Simulation summary

| Formula | Symmetry | Case | Theory | Result |
|---|---|---|---|---|
| Rb2LiAlF6 | P-3m1 | - | r2SCAN meta-GGA | calculated density 3.62 g cm⁻³; formation energy with respect to competing phases 24 meV/atom; cohesive energy 4.63 eV/atom |
| Na4SrP2 | R-3m | gap: HSE06, wavelength: 589, thickness: 500 | r2SCAN with independent particles and HSE06's gap, at long wavelengths | independent-particle refractive index in the long-wavelength limit 2.59; static birefringence Δn (IPA) 0.108 |